First-principles data

[HSE] (110)-oriented Hf2ZrCoCu2Al3 surface (space group Amm2), 7.5 Å thick layer: average DOS within approximately ±0.2 eV of the Fermi level = 0.567 states/eV per atom
[GGA-PBEsol] (110)-oriented ordered IrIn0.2Ga0.8 surface (space group P4/mmm), 8.5 Å thick layer: WF = 5.02 eV
[GGA-PBEsol] Fe2NiB2 (space group P4/mbm): length of lattice vector a = 5.307 angstrom, unit-cell edge length c = 2.927 angstrom
[r2SCAN+rVV10] (100)-oriented ordered Ta0.5Nb1.5C surface (space group Pmn2_1), 7.7 Å thick layer: γ_surf = 3.64 J m⁻²
[HSE] K3TaSeTe3 (space group R3m), Bi_Te center, 1 out of 12: length of lattice vector a = 12.61 angstrom, unit-cell edge length c = 7.113 angstrom, average distance from the dopant atom to the nearest neighboring atom = 2.772 angstrom, volume change per atom = 0.386 %
[r²SCAN] MgAg6Bi (space group P-6m2), neutral Vac_Ag center (site 2 of 2), supercell of 24 atoms: average nearest-neighbor outward relaxation at the defect site = -0.022 angstrom, maximum host-atom displacement = 0.254 angstrom
[GGA-PBEsol] Ag2ZnSnS4 (space group I-42m), Cr substituting for Ag, 25% Cr (remark: doubtful: the moment doesn't fit the electron count, so bands are partly filled on this k-mesh): calculated HOMO-LUMO gap = 0.000 eV
[MACE-MPA-0 (machine-learned potential)] La2ScZn (space group P4mm), neutral Vac_Zn center, 32-atom simulation cell, with respect to the elemental phases: formation energy = 1.33 eV